Calculated properties

When atomic O adsorbed on α-cristobalite SiO2(101) with 4.9 OCH3 per nm² (coverage 0.61 per nm², reacted: OH (with H from the surface, on C)) is calculated with r2SCAN+rVV10, the total Bader charge of the atoms originally in the adsorbate is -1.18 e, the ΔE$_{vac}$ on adsorption is 0.28 eV and the absolute Hirshfeld spin moment of the adsorbate is 0.00 Bohr magnetons. When CH$_{3}$NCH* → CH$_{3}$N* + CH* on W(110) is calculated with optB88-vdW//rev-vdW-DF2 (remark: not checked against measurements), the energy change of the surface reaction, each species adsorbed on its own is -1.29 eV. We ran HSE06 on r2SCAN geometries on an O atom (bonded to 3 In at 2.06 to 2.18 Å) (the lower in coupling of 2 such) in amorphous multicomponent oxide with In, Ga and Zn cations in a mole ratio of 10:1:1 (pristine structure from quench run 1) (remark: such values missed their lab check; a learned potential made the glass) and found that its ¹⁷O QCC (C_Q) is -4.23 MHz. When the sodium interstitial in β-SiC (charge state +1) is calculated with DFT-HSE06, the on-site IFC of Na (isotropic) is 27.3 eV/Å². When anatase TiO$_{2}$ with 2 Ti replaced by Sn in a supercell of 8 formula units (space group C2/m, single quasi-random configuration, relaxed stress-free cell, referred to ideal anatase axes with a ≤ b) is calculated with DFT-PBEsol (remark: the same calculation in PBEsol on the r2SCAN+rVV10 structure missed its lab check), the electronic dielectric constant along a is 6.00, the b-axis optical permittivity is 5.81 and the high-frequency dielectric constant along c is 5.62. When an O atom (bonded to 2 In and 2 Zn; 3.79 Å from the defect) at interstitial H (charge -1; as H on metal; nearest metals In at 1.8 Å, Zn at 1.9 Å, Zn at 1.9 Å, Zn at 2.3 Å and Ga at 3.2 Å) in amorphous multicomponent oxide with In, Ga and Zn cations in a mole ratio of 2:1:1 is calculated with DFT-r2SCAN (remark: such values missed their lab check; a learned potential made the glass; usually not the lowest form at this charge), the ¹⁷O QCC (C_Q) is 1.69 MHz and the EFG asymmetry parameter η is 0.20. When electron-impact dissociative attachment of MoO$_{2}$Cl$_{2}$ gas forming MoOCl$_{2}$ and O⁻ is calculated with CCSD(T)//ωB97X-D3(BJ) (remark: not checked against measurements; some of this molecule's thresholds have a large triples correction), the thermochemical reaction threshold ΔE(0 K) is 4.78 eV. When the surface step RhCl(PF3)2* + Si* → Rh(PF3)2* + SiCl* on the (211) face of rhodium is calculated with rev-vdW-DF2 (remark: this method puts whole depositions too far uphill; a bond is so stretched that an adsorbate may be little more than its pieces), the energy change of the surface reaction, each species adsorbed on its own is -0.18 eV. We ran rev-vdW-DF2 on the reaction Ni(EtCp)* + H* → Ni* + EtCpH* on Ni/Si-terminated NiSi(111) (EtCpH: 1-ethylcyclopentadiene) (remark: this method puts whole depositions too far uphill) and found that its energy change of the surface reaction, each species adsorbed on its own is 0.18 eV. When amorphous Ti42Si8N50 (without spin) is calculated with PBEsol on rescaled r2SCAN cells (remark: not checked against measurements; a learned potential made the glass), the volumetric mass density is 4.43 g/cm^3. We ran ωB97M-V//ωB97X-D3(BJ) on gaseous SnH(NH2) (name: amidohydridotin) (remark: not checked against measurements) and found that its ionisation energy (vertical) is 8.79 eV, its adiabatic IE is 8.49 eV, its vertical EA is 0.27 eV, its EA (adiabatic) is 0.49 eV and its vertical detachment energy of the anion is 0.67 eV. We ran DFT-r2SCAN on a missing yttrium atom neighboring aluminum on the yttrium site in cubic Y$_{2}$O$_{3}$ [Ia$\bar{3}$] (C1 geometry, q = -3) and found that its average distance between the defect Al atom and 2 neighboring O atoms is 1.793 Å and its total spin magnetic moment is 0 Bohr magnetons. When the band of the umbrella of CH3 bonded to N (3 modes per cell) at the reacting site after the step O-H* + Hf(NEtMe)4 → O-Hf(NEtMe)3* + HNEtMe on Ge(100)-(2×1) surface made up of H–Ge–Ge–OH dimers with all OH groups on one side of the row (1.3 nm² per periodic cell) is calculated with DFT-PBEsol (remark: the product may have lower forms), the harmonic band position averaged over modes with intensities as weights is 1377 1/cm. When the chlorine interstitial in RuSi [Pm$\bar{3}$m] (in equilibrium with HCl and H$_{2}$ at 1 bar each, compound phases excluded) is calculated with RPBE on rescaled r2SCAN geometries (remark: not checked against measurements; the small cell strains the interstitial, raising its energy), the common logarithm of the equilibrium Cl-to-host atom ratio in solid solution at 100 °C is -133.4, the common logarithm of the equilibrium Cl-to-host atom ratio in solid solution at 400 °C is -76.2 and the common logarithm of the equilibrium Cl-to-host atom ratio in solid solution at 800 °C is -49.6. We ran PW6B95-D3(BJ)//ωB97X-D3(BJ) on the gas-phase reaction MoOCl4 + Si(OCH3)(OSiH3)3 → MoO(CH3O)Cl3 + SiCl(OSiH3)3 (second reactant: a molecular model of a methoxy group; surface modeled: silica) (remark: not checked against measurements) and found that its Δ‡H at 298 K (singlet PES, referenced to separated reactants) is 33.8 kJ mol⁻¹. We ran ωB97M-V//r2SCAN+rVV10 on the reaction N-H* + SiHCl3 → N-SiHCl2* + HCl (first ligand exchange) on β-Si$_{3}$N$_{4}$(0001) surface with 6.0 NH$_{2}$/nm² and 6.0 NH/nm² (in-plane supercell area 1.50 nm²) (remark: r2SCAN+rVV10 missed its lab check on barriers; a lower path may exist) and found that its transition state energy with respect to the isolated reactants is -0.11 eV and its backward barrier from the adsorbed products is 0.67 eV. When the gas-phase reaction SiCl4 → SiCl3 + Cl is calculated with CCSD(T)//PBE0-D3(BJ), the bond dissociation enthalpy at 298 K is 452.2 kJ mol⁻¹. When the polar Pca2₁ phase of ZrO$_{2}$ with 3.12 cat.% Ca and 6.25 cat.% Ta (zero external stress, random alloy modelled by one Zr$_{29}$Ta$_{2}$CaO$_{64}$ SQS) is calculated with r2SCAN+rVV10 (remark: not checked against measurements), the lattice constant a is 5.269 Å, the lattice constant b is 5.056 Å and the c is 5.082 Å. We ran rev-vdW-DF2 on r2SCAN+rVV10 geometries on the reaction Si-C + HF → Si-F + H-C of one molecule with one Si-C bond in a-SiCN:H (21 at.% H, Si$_{46}$N$_{32}$C$_{26}$H$_{28}$) (for one 1.96 Å bond picked to give a low-energy transition state, where C bonded to 4 Si (at 85°, 110° and 132° to the bond) is displaced from Si bonded to 1 N and 3 C) (remark: barely checked against measurements; the glass is a bond-switching model; this glass's gap and easiest reactions may be those of defects; probably about 0.2 eV too low, to judge by coupled cluster on molecules) and found that its saddle-point energy (isolated molecule + pristine glass taken as zero) is 0.25 eV and its E$_{a}$ (from the molecule's lowest state next to the bond) is 0.97 eV. We ran a mean-field microkinetic model on rev-vdW-DF2 (worse than guessing on published processes) on plasma-free ALD of Ru metal on Ru(0001) with 1,1'-diethylruthenocene and HCOOH (doses: 10 Pa for 2 s then 100 Pa for 10 s, with 5 s purges) (remark: this model missed its lab check; the model has no sink for the precursor's carbon, so any that stays limits growth; no growth of Ru, with solid C favoured; that may be false, as this functional puts deposition too far uphill) and found that its net per-cycle Ru growth at 100 °C is 0.00 atoms/nm², its net per-cycle Ru growth at 200 °C is 0.00 atoms/nm² and its net per-cycle Ru growth at 300 °C is 0.00 atoms/nm². When the gas-phase reaction SiF3(NHEt) → SiHF3 + HN=CHMe is calculated with ωB97M-V//PBE0-D3(BJ) (remark: not checked against measurements), the Δ‡H at 298 K (one step) is 301.8 kJ mol⁻¹, the single-step barrier height in Gibbs free energy at 298 K and 1 bar is 305 kJ mol⁻¹, the single-step barrier height in Gibbs free energy at 500 K and 1 bar is 307 kJ mol⁻¹ and the single-step barrier height in Gibbs free energy at 700 K and 1 bar is 309 kJ mol⁻¹. We ran DFT-r2SCAN on an O atom (bonded to 2 In, 1 Ga and 1 Zn; 3.10 Å from the defect) at interstitial H (charge -1; as H on metal; nearest metals Zn at 1.6 Å, Zn at 1.8 Å, Ga at 3.0 Å, Zn at 3.4 Å and Zn at 3.4 Å) in amorphous InGaZnO$_{4}$ cooled from the melt at 3 K/ps (remark: such values missed their lab check; a learned potential made the glass; usually not the lowest form at this charge; includes a lasting rearrangement of the glass) and found that its ¹⁷O QCC (C_Q) is -2.57 MHz and its EFG asymmetry parameter η is 0.41. We ran DFT-r2SCAN on an O atom (neighbours Ga at 1.79 Å (which has 4 O), In at 2.13 Å (5 O), In at 2.17 Å (4 O); 2.68 Å from the defect) at an O vacancy (charge 0; the missing O was bonded to 1 In, 2 Ga and 1 Zn; nearest metals Ga at 1.5 Å, In at 1.9 Å, Zn at 2.0 Å, Ga at 2.4 Å and In at 3.2 Å) in amorphous multicomponent oxide with In, Ga and Zn cations in a mole ratio of 2:1:3 (remark: such values missed their lab check; a learned potential made the glass) and found that its ¹⁷O QCC (C_Q) is 5.07 MHz and its EFG asymmetry parameter η is 0.63. We ran DFT-PBEsol on the polar Pca2₁ phase of HfO$_{2}$ with 6.25 cat.% Y and 6.25 cat.% Nb (zero stress, single Hf$_{28}$Y$_{2}$Nb$_{2}$O$_{64}$ SQS cell, homogeneous polarization switching with polar and spacer layers interchanged) (remark: not checked against measurements; another path to the same state is lower) and found that its polarisation switching barrier is 79.5 meV per formula unit.